tetragonal lutetium vanadium sulfide (LuVS4) [I41/amd], -1% uniaxial deformation along [110]; RPBE; directionally averaged hole effective mass (harmonic mean) 1.188 m_0
thortveitite-type In2Ge2O7 [C2/m]; PBE+D3; directionally averaged hole effective mass (harmonic mean) 1.232 m_0
HfSnS3Se [P3m1], +1.2% uniaxial strain along [1-100]; DFT (PBE); directionally averaged hole effective mass (harmonic mean) 0.331 m_0
monoclinic B2Nb2SO7 [Cm], (010) in-plane biaxial strain of -3%; DFT (PBEsol); directionally averaged hole effective mass (harmonic mean) 1.286 m_0; E(ε) − E(0) 28.92 meV atom⁻¹; ⟨σ_∥⟩ (tension positive) -15.94 GPa
BaSrTi2O6 [P4/mmm], +2.4% biaxial strain in the (100) plane; DFT (PBE) (remark: doubtful); directionally averaged hole effective mass (harmonic mean) 1.211 m_0
rhombohedral ordered Ge1.5Si1.5N4 [R3], -2.4% biaxial strain in (10-10), no Poisson relaxation; DFT (PBEsol) (remark: doubtful); directionally averaged hole effective mass (harmonic mean) 1.380 m_0; E(ε) − E(0) 22.00 meV atom⁻¹
rhombohedral ordered Cd0.2Zn0.8S [R3m]; r2SCAN meta-GGA; directionally averaged hole effective mass (harmonic mean) 0.591 m_0
MgO [Fm-3m], -3% uniaxial strain along [111]; DFT-LDA; directionally averaged hole effective mass (harmonic mean) 0.861 m_0; E(ε) − E(0) 9.259 meV atom⁻¹; axial stress under uniaxial loading (tensile positive) -10.57 GPa
monoclinic ordered W0.5Mo0.5Se2 [C2/m], -3% uniaxial deformation along [010]; optB88-vdW; directionally averaged hole effective mass (harmonic mean) 0.940 m_0
tetragonal ZrSi4C5 [I-4]; GFN1-xTB (tight binding) (remark: doubtful); directionally averaged hole effective mass (harmonic mean) 4.513 m_0
LaScAlBiO6 [Pm]; optB86b-vdW; directionally averaged hole effective mass (harmonic mean) 2.461 m_0
hexagonal GaI3O9 [P63]; DFT (PBE) (remark: doubtful); directionally averaged hole effective mass (harmonic mean) 6.748 m_0